Simulation summary

According to DD-r²SCANH, a Nb atom occupying a Si lattice site in CdI2-type silicon disulfide (1/9 substitution) has a calculated widest band gap in the vicinity of the Fermi level of 1.144 eV, a calculated energy of the lowest unoccupied state relative to the highest occupied state of 0.000 eV, a total spin moment per cell of 1 Bohr magnetons and a largest local magnetic moment (spin contribution) of 0.615 Bohr magnetons.
At the SOGGA level, Ta2Ru5Rh (#38) shows an enthalpy of formation of -0.2 eV atom⁻¹.
According to HSE, the (11-20) surface of KCaBiI6 (#149) (t_film = 3.9 Å) has an electron affinity χ of 3.9 eV.
According to evGW0@r²SCAN, Pd substituting for Sn in rutile SnO2 (P42/mnm) (1 in 8) has a calculated widest band gap in the vicinity of the Fermi level of 3.263 eV and a calculated energy of the lowest unoccupied state relative to the highest occupied state of 3.263 eV. In the lab, undoped SnO2 (P42/mnm) shows a band gap of 3.6 eV (bulk).